Calculations on Na2CuF5 (space group Imm2) with r2SCAN yield an electrons per atom (filled shells, Cu 3d) of 8.7, a band centre from the valence band top (filled shells, Cu 3d) of -3.52 eV, an electrons per atom (filled shells, F 2p) of 5.7 and a band centre from the valence band top (filled shells, F 2p) of -2.17 eV.
Calculations on GaSn2Y (space group I4/mmm, no. 139) with r2SCAN yield an electrons per atom (filled shells, Sn 5s) of 1.4, a band centre from the Fermi level (filled shells, Sn 5s) of -7.45 eV, an electrons per atom (filled shells, Sn 5p) of 2.5 and a band centre from the Fermi level (filled shells, Sn 5p) of -3.36 eV.
With r2SCAN+rVV10, we obtain for C9H13N3O4 (space group P-1) an electrons per atom (filled shells, C 2p) of 2.5, a band centre from the valence band top (filled shells, C 2p) of -5.16 eV, an electrons per atom (filled shells, H 1s) of 0.6, a band centre from the valence band top (filled shells, H 1s) of -5.69 eV, an electrons per atom (filled shells, O 2p) of 4.7 and a band centre from the valence band top (filled shells, O 2p) of -3.24 eV.
With r2SCAN, we obtain for LaNi2SnAs (space group P4/nmm) an electrons per atom (filled shells, As 4p) of 3.6 and a band centre from the Fermi level (filled shells, As 4p) of -3.86 eV.